| Crystal | Space group | Theory | Result |
|---|---|---|---|
| Mg2Ge3O8 | C2/m | hybrid DFT (HSE06) | avg. distance from Ge to its 6 NNs 1.899 Å |
| Zr2Fe8Si3Ge | #38 | DFT (PBEsol) | avg. distance from Ge to its 6 NNs 2.358 Å |
| Mg2SnGeO6 | #12 | hybrid DFT (HSE06) | avg. distance from Ge to its 6 NNs 1.921 Å; avg. distance from Sn to its 6 NNs 2.056 Å |
| Ge2Sn4S4TeSe | Cm | DFT (r2SCAN) | avg. distance from Ge to its 6 NNs 2.890 Å |
| Sn2SiGeO6 | #12 | rev-vdW-DF2 | avg. distance from Ge to its 6 NNs 1.935 Å; avg. distance from Si to its 6 NNs 1.846 Å |